Calculated properties

Calculations on an O atom (bonded to 1 H at 0.96 Å and 1 Si at 1.65 Å with an angle of 115°; bonded to the added H; 1.3 Å into the amorphous SiO2 from the interface) at interstitial H (charge +1; 2.1 Å into the amorphous SiO2 from the interface) in a stack of (100)-oriented orthorhombic Hf<sub>0.5</sub>Zr<sub>0.5</sub>O<sub>2</sub> on amorphous SiO<sub>2</sub> with r2SCAN ΔSCF on HSE06 geometries (remark: atoms' shifts narrowly missed their lab check; one small model of the interface; the alloy is an ordered stand-in) yield an O 1s binding energy shift with respect to the same atom without the defect of 2.50 eV.

Calculations on Ge on Y's site next to Zr on Y's site in cubic Y2O3 (Ia-3) (charge 0, on the Y site with 6 O at 2.28 Å and the Y site with 6 O at 2.25 to 2.33 Å, atom: O with 1 Zr at 2.10 Å and 2 Y at 2.20 to 2.21 Å, 2.1 Å from the defect) with r2SCAN ΔSCF (remark: such values missed their lab check) yield a binding-energy shift of the O 1s photoemission peak from its position in the defect-free material of -0.36 eV, an initial-state O 1s binding-energy shift with respect to the pristine crystal of -0.18 eV and a final-state term of the O 1s CLS (referenced to the defect-free bulk) of -0.18 eV.

Calculations on an O atom (bonded to S, and to Hf of the surface; one of 2 alike) of intact adsorbed SO2 on hydroxylated monoclinic HfO<sub>2</sub> (-111) facet with 2.3 terminal OH and 2.3 μ-OH groups per nm² (0.76 nm⁻² coverage) with HSE06 ΔSCF on r2SCAN+rVV10 geometries (remark: not checked against measurements) yield an O 1s binding energy shift relative to O bonded to S in gas-phase SO<sub>2</sub> of -3.06 eV.

With PBEsol ΔSCF on r2SCAN+rVV10 geometries, we obtain for a surface O atom (bonded to 2 La, and to Ti of the adsorbate; 0.1 Å below the adsorbate-free surface's top heavy atom) beside the adsorbed product of the step O-H* + Ti(NMe2)4 → O-Ti(NMe2)3* + HNMe2 on hydroxylated hexagonal La<sub>2</sub>O<sub>3</sub>(0001) (10.0 OH/nm²) (0.83 nm⁻² coverage) (remark: its lab check passed, but had no case like this; one of several forms of this termination; the surface is metastable, as it has a lower form; the substrate's O line converged slowly; the product may have lower forms; a little less sure, as it converged slowly) an O 1s BE shift from the substrate signal of 0.69 eV.

Calculations on an O atom (bonded to 1 H at 0.96 Å, 1 Zn at 2.01 Å and 2 In at 2.21 to 2.46 Å; bonded to the added H; 2.0 Å into the amorphous InGaZnO4 from the interface) at an O vacancy with added H (charge +3; 1.6 Å into the amorphous InGaZnO4 from the interface) in a stack of amorphous InGaZnO<sub>4</sub> capped with amorphous Al<sub>2</sub>O<sub>3</sub> with HSE06 ΔSCF (remark: atoms' shifts narrowly missed their lab check; one small model of the interface; includes a wider rearrangement of the stack; an unsure alignment; atoms move off their sites; the passivant doesn't stay bonded at the defect) yield an oxygen 1s binding energy minus its average over the interior of the amorphous InGaZnO<sub>4</sub> lacking the defect of 2.96 eV.

With PBEsol ΔSCF on r2SCAN+rVV10 geometries, we obtain for an O atom (bonded to C, and to 2 Zn of the surface) of intact adsorbed hexafluoroacetylacetone (enol) on hydroxylated wurtzite ZnO(0001), with 5.6 bridging OH per nm² (coverage 0.92 per nm²) (remark: not checked against measurements; the slab has an unscreened polarization field; a bond of the surface opens) a ΔE<sub>B</sub>(O 1s) vs. O bonded to C in gas-phase Hhfac of -4.33 eV.

With r2SCAN ΔSCF, we obtain for a hydroxyl's O at interstitial H (charge -1; with two electrons trapped on metals) in a-InZnO (In:Zn = 2:1) (remark: a learned potential made the glass; without the cell's charged background, about 0.2 eV higher per unit of positive charge; most sites may ionize in a larger cell; some sites aren't minima in HSE06; most sites include a lasting rearrangement of the glass; most sites are probably less stable than at charge +1) an O 1s core-level shift (CLS) averaged over 33 sites and referenced to the mean O binding energy in the defect-free film of 1.13 eV, an O 1s chemical shift with respect to the average O 1s binding energy in the defect-free film, lowest of 33 sites of 0.45 eV, an O 1s binding energy minus its mean over O atoms in the defect-free film, highest of 33 sites of 1.83 eV, an O 1s XPS binding-energy shift from the element's average in the defect-free film (mean over the 6 sites 2-fold coordinated by In) of 1.01 eV, a chemical shift of the O 1s binding energy with respect to its average in the defect-free film, averaged over the 7 O atoms bound to 2 In and 1 Zn of 1.35 eV and an O 1s XPS binding-energy shift from the element's average in the defect-free film (mean over the 6 sites 3-fold coordinated by In) of 1.06 eV.

Calculations on an O atom (bonded to 1 Al at 1.99 Å and 3 Ga at 2.02 to 2.06 Å; 2.6 Å from the defect's centre; 1.2 Å into the β-Ga2O3 from the interface) at an O vacancy (charge 0; 3.1 Å into the β-Ga2O3 from the interface) in a stack of amorphous Al2O3 on β-Ga2O3(-201) with HSE06 ΔSCF (remark: atoms' shifts narrowly missed their lab check; one small model of the interface; the glass has partly ordered) yield an O 1s binding energy shift with respect to the same atom without the defect of 0.15 eV.

Calculations on an O atom (of a hydroxyl; neighbours Ga at 1.89 Å (which has 4 O), Ga at 1.99 Å (5 O); H at 0.980 Å; 0.98 Å from the defect) at interstitial H (charge -1; as a hydroxyl; nearest metals Ga at 2.4 Å, Ga at 2.4 Å, In at 2.8 Å, Ga at 2.9 Å and Ga at 3.0 Å) in In-Ga-Zn oxide (amorphous, 1:2:1 metal atomic ratio) with HSE06 ΔSCF on r2SCAN geometries (remark: a learned potential made the glass; it may ionize in a larger cell; metals trap two of the electrons, and in HSE06 such forms are almost never as stable as charge +1; includes a lasting rearrangement of the glass; without the cell's charged background, about 0.2 eV higher per unit of positive charge) yield an O 1s BE shift vs. mean O BE of the defect-free film of 2.15 eV.

With HSE06 ΔSCF on r2SCAN+rVV10 geometries, we obtain for an O atom (bonded to O, and to Si of the surface; one of 2 alike) of intact adsorbed O3 on bare β-Si3N4(10-10) (coverage 0.76 per nm²) (remark: not checked against measurements; a bond of the surface opens; less sure, as electrons probably drifted into a level that the hole pulls down) an O 1s binding energy minus that of O bonded to O in gaseous O<sub>3</sub> of -3.28 eV.

With HSE06 ΔSCF on r2SCAN geometries, we obtain for Mg incorporated on the Zr sublattice paired with Hf incorporated on the Zr sublattice in monoclinic ZrO<sub>2</sub> (charge 0, atom: O with 1 O at 1.49 Å, 1 Mg at 2.06 Å and 1 Zr at 2.22 Å, 2.1 Å from the defect) (remark: such values missed their lab check) a ΔE<sub>B</sub>(O 1s) relative to the same site in the perfect lattice of 2.28 eV and an O 1s XPS chemical shift vs. the mean of all oxygen sites in the defect-free crystal of 2.03 eV.

Calculations on an O atom (bonded to 2 Al at 1.85 to 2.01 Å and 2 In at 2.24 to 2.37 Å; 1.9 Å from the defect's centre; 0.4 Å into the amorphous Al2O3 from the interface) at an O vacancy (charge +2; 0.1 Å into the amorphous Al2O3 from the interface) in a stack of amorphous Al2O3 on bixbyite In2O3(001) with PBEsol ΔSCF on HSE06 geometries (remark: atoms' shifts narrowly missed their lab check; one small model of the interface; includes a wider rearrangement of the stack; includes this model's interface dipole) yield a core-level O 1s binding-energy shift (relative to the mean line inside the bixbyite In2O3 without the defect) of 1.73 eV, an initial-state part of the O 1s shift (relative to the mean line inside the bixbyite In2O3 without the defect) of 1.27 eV and a final-state (screening) part of the O 1s shift (relative to the mean line inside the bixbyite In2O3 without the defect) of 0.46 eV.

Calculations on an O atom (neighbours In at 2.08 Å (which has 4 O), In at 2.10 Å (6 O), In at 2.15 Å (5 O); 2.6 Å from the defect) at an O vacancy holding two H (charge 0; as two H on metals; the missing O was bonded to 2 In and 2 Ga; nearest metals Ga at 2.2 Å, In at 2.3 Å, In at 2.4 Å, Ga at 2.5 Å and In at 3.4 Å) in amorphous In-Ga-Zn oxide (In:Ga:Zn = 2:3:1) with r2SCAN ΔSCF (remark: not checked against measurements; a learned potential made the glass) yield an O 1s BE shift vs. mean O BE of the defect-free film of -1.12 eV.

With HSE06 ΔSCF on r2SCAN+rVV10 geometries, we obtain for an O atom (in C11H20O2; bonded to H and C; donating an H bond to O) of reacted 2,2,6,6-tetramethyl-3,5-heptanedione (enol) (turned into C12H23O2 (with CH3 from the slab, on Si)) on amorphous SiO<sub>2</sub> terminated with 2.1 OSiMe3 and 2.1 OH per nm² (0.69 nm⁻² coverage) (remark: not checked against measurements; one small patch, and a learned potential made the glass; the surface is metastable, as it has a lower form; other products may be lower) a core-level O 1s binding-energy shift (relative to O bonded to H and C in gaseous Hthd) of -0.90 eV.

With HSE06 ΔSCF on r2SCAN geometries, we obtain for an O atom (of a hydroxyl; neighbours Zn at 1.96 Å (which has 4 O), Zn at 2.00 Å (4 O), Zn at 2.21 Å (5 O); H at 0.976 Å; 0.98 Å from the defect) at interstitial H (charge -1; as a hydroxyl; nearest metals Zn at 2.3 Å, Zn at 2.5 Å, Zn at 2.5 Å, Zn at 2.5 Å and In at 2.8 Å) in a-InZnO (In:Zn = 1:5) (remark: a learned potential made the glass; it may ionize in a larger cell; metals trap two of the electrons, and in HSE06 such forms are almost never as stable as charge +1; includes a lasting rearrangement of the glass; without the cell's charged background, about 0.2 eV higher per unit of positive charge) an O 1s BE shift vs. mean O BE of the defect-free film of 1.40 eV.

Calculations on an O atom (bonded to 1 Al at 1.74 Å, 1 Zn at 1.97 Å and 1 In at 2.18 Å; 3.1 Å from the defect's centre; 2.0 Å into the amorphous InGa3Zn2O8 from the interface) at an O vacancy with added S (charge 0; 0.6 Å into the amorphous Al2O3 from the interface) in a stack of amorphous InGa<sub>3</sub>Zn<sub>2</sub>O<sub>8</sub> capped with amorphous Al<sub>2</sub>O<sub>3</sub> with HSE06 ΔSCF (remark: atoms' shifts narrowly missed their lab check; one small model of the interface; includes a wider rearrangement of the stack) yield an oxygen 1s binding energy minus its average over the interior of the amorphous InGa<sub>3</sub>Zn<sub>2</sub>O<sub>8</sub> lacking the defect of -0.35 eV.